compound; space group; functional; calculated energy gap [eV]
Si2BAs; I-42d; HSE06; 0.63